Calculations on orthorhombic Rh₂TeO₆ (No. 58) with r2SCAN+U yield a shear modulus of 108 GPa and a Young's modulus of 276 GPa.
With r2SCAN meta-GGA, we obtain for rhombohedral CaGeTe₂ (No. 166) a shear modulus of 30 GPa and a Young's modulus of 74 GPa.